First-principles data

Crystal, Symmetry, System, Method, Result
In3GaSbAs3, Pmm2, -, PET-OMAD-S (machine-learned potential), formation energy -0.16 eV per atom
GaInS2, R3m, (0001) plane strained biaxially by +2%, r2SCAN+D4, mean electron effective mass 0.17 electron masses
SnHf3O8, Pmm2, uniaxial strain ∥ [100]: +2%, DFT (PBE), theoretical smallest direct gap 2.604 eV
Cr3Li2SeO8, R-3m, -, DFT (PBEsol), largest spin moment on one atom 2.629 μB